| crystal | case | method | remark | result |
|---|---|---|---|---|
| amorphous Ge34Se51Te15 | - | r2SCAN+rVV10 | a learned potential made the glass | average Ge Born effective charge Z* 2.35 e; average Se Born effective charge Z* -1.42 e; average Te Born effective charge Z* -0.51 e |
| amorphous ZrAlO (atomic ratio Zr:Al:O = 18.2:18.2:63.6) | Si dopant on an Al site (Si_Al), mean across sites | r²SCAN | the same calculation in HSE06 failed its lab check; a learned potential made the glass | ε(+1/0) − E_v 3.66 eV; ε(0/-1) − E_v 3.77 eV; ε(+1/-1) − E_v 3.72 eV |
| amorphous Al-La-O-N (cation ratio Al:La = 77:23, N/(N+O) = 0.24) | - | r2SCAN+rVV10 | a learned potential made the glass | clamped-ion relative permittivity 3.56; ε_static 13.4 |
| amorphous (In₀.₆₈Ga₀.₃₂)₂O₃ | - | r2SCAN+rVV10 | a learned potential made the glass | mass per unit volume 6.372 g cm⁻³; elastic modulus (E) 104.022 GPa; average number of nearest neighbors per cation 5.208; mean bond length 2.081 Å; ΔE_form -1.838 eV per atom |
| amorphous La55Si23Al22 oxynitride with 39% N | - | r2SCAN+rVV10 | a learned potential made the glass | mass per unit volume 5.172 g cm⁻³; elastic modulus (E) 100.164 GPa; average number of nearest neighbors per cation 5.453; mean bond length 2.279 Å; ΔE_form -2.663 eV per atom |
| amorphous TaAlHfOx (Ta:Al:Hf = 38:31:31) | - | r2SCAN+rVV10 | a learned potential made the glass | Cahill-Watson-Pohl minimum thermal conductivity at T = 300 K 0.89 W/(m K); high-temperature k_min from the Cahill model 0.98 W/(m K); P-wave velocity V_P 4.69 km/s; transverse acoustic velocity 2.48 km/s |
| amorphous Si46Ge29Al13B12 oxide | - | r2SCAN+rVV10 | a learned potential made the glass; this method failed its lab check; its conductivities tend to be low | κ_AF at 600 K 0.841 W/(m K) |
| amorphous Hf54Zr46 oxynitride with 50% N | - | r2SCAN+rVV10 | a learned potential made the glass | volumetric mass density 8.06 g cm⁻³ |
| amorphous Sb25Ge13Se37Te25 | - | r2SCAN+rVV10 | a learned potential made the glass | volumetric mass density 5.16 g cm⁻³ |
| amorphous Hf67Si27Al6 oxide | - | r2SCAN+rVV10 | a learned potential made the glass | volumetric mass density 7.18 g cm⁻³ |
| amorphous Si58La25Al17 oxynitride with 45% N | - | r2SCAN+rVV10 | a learned potential made the glass; this method failed its lab check; its conductivities tend to be low | κ_AF at 600 K 0.999 W/(m K) |
| amorphous SiBOx (Si:B = 95:5) | - | r2SCAN+rVV10 | a learned potential made the glass | isochoric specific heat capacity from harmonic phonons at 100 K 0.259 kJ/(kg K); isochoric specific heat capacity from harmonic phonons at 150 K 0.408 kJ/(kg K); isochoric specific heat capacity from harmonic phonons at 200 K 0.535 kJ/(kg K); isochoric specific heat capacity from harmonic phonons at 250 K 0.643 kJ/(kg K); isochoric specific heat capacity from harmonic phonons at 300 K 0.735 kJ/(kg K); isochoric specific heat capacity from harmonic phonons at 400 K 0.878 kJ/(kg K) |
| amorphous HfAlLaTiOx (Hf:Al:La:Ti = 39:21:20:20) | - | r2SCAN+rVV10 | a learned potential made the glass | Cahill-Watson-Pohl minimum thermal conductivity at T = 300 K 0.99 W/(m K); high-temperature k_min from the Cahill model 1.1 W/(m K); P-wave velocity V_P 5.34 km/s; transverse acoustic velocity 2.77 km/s |
| an amorphous solid of 100.0% C by atoms, at 2.3 g/cm³ | - | r2SCAN+rVV10 | a learned potential made the glass; this method failed its lab check; its conductivities tend to be low | thermal conductivity (Allen-Feldman, 300 K) 1.95 W/(m K); 300 K thermal diffusivity 1.11 mm²/s |
| amorphous SiAlSrOx (Si:Al:Sr = 70:15:15) | - | r2SCAN+rVV10 | a learned potential made the glass | isochoric specific heat capacity from harmonic phonons at 500 K 0.852 kJ/(kg K); isochoric specific heat capacity from harmonic phonons at 600 K 0.903 kJ/(kg K) |
| amorphous Hf63Si37 oxide | - | r²SCAN | a learned potential made the glass | static k value 11.704 |